## the gas-phase dissociation La(NH2)(OiPr)2 → La(OiPr)2 + NH2
ωB97M-V//ωB97X-D3(BJ) results
remark: not checked against measurements
bond dissociation energy D_0: 3.92 eV

## Li/Sc co-substituted wurtzite ZnO with cation-site fractions of 16.7% Li and 16.7% Sc, 0 GPa, one Zn32Li8Sc8O48 quasirandom supercell, spatially uniform +P to −P switching through P6_3/mmc
r2SCAN+rVV10 results
average displacement of the anions with respect to the cations: 0.954 Å
path-averaged dynamical charge of the anion: -1.99 e

## wurtzite BeO (P63mc), interstitial B, in the lowest form on its migration path
DFT-r2SCAN results
remark: depends on the cell's size; not checked against measurements
lowest principal value of the elastic dipole tensor for q = +3, EF = E_VBM (positive = expansive): 0.1 eV
middle of the three eigenvalues of the elastic dipole P, charge state q = +3, Fermi level pinned at the VBM, P > 0 for expansion: 4.2 eV
largest principal value of the elastic dipole tensor in charge state +3 with the Fermi level at the VBM (positive for lattice expansion): 22.1 eV

## gaseous GaH2(OH2), name: aquadihydridogallium
binary-encounter-Bethe (BEB) theory on Hartree-Fock orbitals with an ωB97M-V threshold results
remark: this method missed its lab check
maximum total EI cross section: 6.60 Å²

## SiCl3I adsorbed on Ni/Si-terminated NiSi(010) (axes b < a < c)
RPBE//rev-vdW-DF2 results
remark: the same calculation in rev-vdW-DF2 missed its lab check
Ead (negative = bound): 0.27 eV
formation energy ΔEf with respect to gaseous HCl, SiH4, HI and H2: -2.34 eV

## decomposition of SiH4* to SiH3* + H* over silicon-terminated NbSi2(10-12) with preadsorbed iodine (5.2 atoms/nm²), surface cell area 1.53 nm²
harmonic transition-state theory on r2SCAN+rVV10//rev-vdW-DF2 results
remark: the same calculation in rev-vdW-DF2 missed its lab check on clean surfaces' barriers; the layer rearranges into a higher form than its reference, and a lower one may exist; the surface itself rearranges
log10 of the forward rate coefficient in s⁻¹ at 200 °C: 10.8
log10 of the forward rate coefficient in s⁻¹ at 300 °C: 11.2
log10 of the forward rate coefficient in s⁻¹ at 400 °C: 11.5

## gaseous Ge(NH2), name: amidogermanium
binary-encounter-Bethe (BEB) theory on G0W0 levels//ωB97X-D3(BJ) results
remark: not checked against measurements
8 eV total electron ionisation (EI) cross-section: 0.304 Å²
10 eV total electron ionisation (EI) cross-section: 0.834 Å²
12 eV total electron ionisation (EI) cross-section: 1.54 Å²
15 eV total electron ionisation (EI) cross-section: 2.65 Å²
20 eV total electron ionisation (EI) cross-section: 4.18 Å²
30 eV total electron ionisation (EI) cross-section: 6.02 Å²

## a-SiO2 on a-InGaZnO4 (model 2), O atom (bonded to 1 H at 0.98 Å, 1 Si at 1.67 Å and 1 Zn at 2.13 Å; bonded to the added H; 0.1 Å into the amorphous InGaZnO4 from the interface) at an O vacancy with added H (charge +3; 0.6 Å into the amorphous InGaZnO4 from the interface) in a stack
r2SCAN ΔSCF on HSE06 geometries results
remark: atoms' shifts narrowly missed their lab check; one small model of the interface; includes a wider rearrangement of the stack; atoms move off their sites; the passivant doesn't stay bonded at the defect
O 1s XPS peak shift toward higher binding energy from the average position inside the amorphous InGaZnO4 before the defect is introduced: 3.56 eV